Hf2ZrTi2S10 (#5) was studied in rev-vdW-DF2 (remark: doubtful: the gap is so narrow that the bands may be inverted), where its hole eff. mass (directional harmonic avg.) equals 0.513 m₀.
Within LDA, a sheet of α-SnSe (Pnma) (4 layers) is found to have a hole eff. mass (directional harmonic avg.) of 0.254 m₀.
Within rev-vdW-DF2, an ultrathin sheet of PAsO4 (#62) (N = 2 layers) (remark: doubtful) is found to have a hole eff. mass (directional harmonic avg.) of 5.083 m₀.
GeCO4 (#9) was studied in rev-vdW-DF2 (remark: doubtful), where its hole eff. mass (directional harmonic avg.) equals 4.726 m₀.
Within GGA-PBEsol, an ultrathin sheet of In3Al2GaSe6 is found to have a hole eff. mass (directional harmonic avg.) of 2.847 m₀ and a mixing enthalpy ΔH_mix with respect to InGaSe2 and InAlSe2 in the same 2D structure of -7.868 meV/atom.
Within LDA, a sheet of SnO (Pmn21) (4 layers) (remark: doubtful: this method may have relaxed the cell to another structure than the given one) is found to have a hole eff. mass (directional harmonic avg.) of 2.438 m₀.
Within LDA, a sheet of PbV2O6 (C2/m) (1 layer) is found to have a hole eff. mass (directional harmonic avg.) of 3.637 m₀.
Within GGA-PBEsol, Mg2Zn5CdO8 (Pm) is found to have a hole eff. mass (directional harmonic avg.) of 0.621 m₀ and an E_mix (ref. MgZn3O4 and MgCd3O4, both Pm) of 12.44 meV/atom.
ordered In0.5Ga1.5S3 (#146) was studied in GGA-PBE (remark: doubtful: the gap is so narrow that the bands may be inverted), where its hole eff. mass (directional harmonic avg.) equals 0.625 m₀.
In3Se2S (#8) was studied in r2SCAN+D3(BJ), where its hole eff. mass (directional harmonic avg.) equals 0.274 m₀.
Within LDA, MoSeTe (#164) is found to have a hole eff. mass (directional harmonic avg.) of 1.195 m₀.
TlSrI3 (#63) was studied in AM05, where its hole eff. mass (directional harmonic avg.) equals 2.314 m₀.
Within revPBE+D3(BJ), Ba3SrSi4N8 (#8) is found to have a hole eff. mass (directional harmonic avg.) of 0.808 m₀.
Within r²SCAN, SnSiGe2O8 (#2) (remark: doubtful) is found to have a hole eff. mass (directional harmonic avg.) of 2.807 m₀.
Within revPBE, a sheet of Ge2TeSe is found to have a hole eff. mass (directional harmonic avg.) of 0.252 m₀.
Cs4SnTe2S2 (Cmm2) was studied in GGA-PBEsol (remark: doubtful), where its hole eff. mass (directional harmonic avg.) equals 1.174 m₀.